According to PBEsol, a S_{N} center (next to 6 Nb) in hexagonal TaNb₃N₄ (space group #187) (1 in every 16 substituted) has a density of electronic states g(E) within roughly 0.4 eV on either side of the Fermi level of 0.111 states/eV per atom. According to PBEsol, monoclinic In₄Se₃S (space group #6) has a mh* (harmonic average over directions) of 0.264 m_e, a Hill shear modulus of 19.39 GPa, a Hill-averaged Young's modulus of 48.44 GPa, a highest phonon frequency at q = 0 for the cell used in the calculation of 283.1 cm-1, an excess enthalpy over a mechanical mixture of Pnnm InS and Pnnm InSe of 4.002 meV per atom and a polycrystalline Poisson's ratio ν (Hill average) of 0.249. According to HSE06@PBE, an ultrathin sheet of rhombohedral In₂SeS (space group #160) (4 ML) (remark: doubtful) has an E_vac − E_VBM of 5.68 eV. According to vdW-DF-C09, the (010) face of orthorhombic TaW₃ (space group #65) (6.8 Å slab) has a density of electronic states g(E) within roughly 0.2 eV on either side of the Fermi level of 0.846 states/eV per atom. According to optB88-vdW, rhombohedral Sb₂S₃ (space group #166) (remark: doubtful: the gap is so narrow that the bands may be inverted) has a mh* (harmonic average over directions) of 0.214 m_e. According to r2SCAN, a Hᵢ⁰ center in B20 NiSi (32-atom host supercell) has a density of electronic states g(E) within roughly 0.4 eV on either side of the Fermi level of 0.340 states/eV per atom. At the PBE+D4 level, h-BN-type MgO shows an E_f of -2.59 eV/atom. Experiment gives MgO (Fm-3m) a formation enthalpy of -601.7 kJ/mol (298 K, coarse-crystalline). At the LDA level, rhombohedral Mg₂AlIn₃S₈ (space group #166) (remark: doubtful: it includes the strain energy of another functional's geometry) shows an excess enthalpy over a mechanical mixture of Fd-3m MgIn₂S₄ and Fd-3m MgAl₂S₄ of 10.96 meV per atom. At the LDA level, a sheet of WMoS2Se2 (space group Cm) (1 layer) shows an E_vac − E_VBM of 5.81 eV. At the PBE level, a V_{In}⁰ center (site 2 of 2) in rhombohedral In₂Ga₂As₃Sb (space group #160) (32-atom host supercell) shows a density of electronic states g(E) within roughly 0.4 eV on either side of the Fermi level of 0.280 states/eV per atom. According to r2SCAN, the (10-10) face of hexagonal SnGe (space group #194) (10.7 Å slab) has a calculated band gap of 0.00 eV. According to WC, the (11-20) surface of MnZnO2 (space group P-6m2) (5.3 Å film) (remark: not the ground state; doubtful: it includes the strain energy of another functional's geometry) has a specific surface energy of 1.09 J m-2. According to TPSS, a sheet of WMoS4 (space group C2/m) (1 layer) has an electron affinity of 4.04 eV. At the PBEsol level, orthorhombic Hf₂Zr₄TiNbO₁₆ (space group #44) shows a density of 6.333 g/cm^3, an average nearest-neighbor distance ⟨dNN⟩ of 2.036 Å, an a-axis lattice constant of 6.781 Å, a unit-cell parameter b of 6.806 Å, a lattice constant c of 12.71 Å and a mean Ti–neighbor distance (6 nearest neighbors) of 2.013 Å. At the PBEsol level, the (11-20) surface of MnBi (space group P63/mmc) (4.2 Å film) shows a specific surface energy of 0.76 J m-2. At the r2SCAN level, a V_{O}⁰ center (next to 2 Nb and 1 W) in monoclinic HfW₂NbO₈ (space group #10) (24-atom host supercell) shows a density of electronic states g(E) within roughly 0.4 eV on either side of the Fermi level of 0.302 states/eV per atom.